We ran r2SCAN molecular dynamics on the recoil ejection of HfF from the surface of fluorinated (-111) surface of monoclinic HfO2 with 18.3 fluorine atoms per square nanometer (kick along the outward normal to the group HfF as a whole with ligands that it shared with its neighbours, which has 3 Hf-O, 3 Hf-F and 1 F-Hf bonds to the surface and whose Hf lies 2.23 Å below the highest atom, 1.31 nm² cell at 0 K, one trajectory after a recoil of 22.28 eV) and found that its gain in potential energy (at 262.76 fs) is 12.53 eV.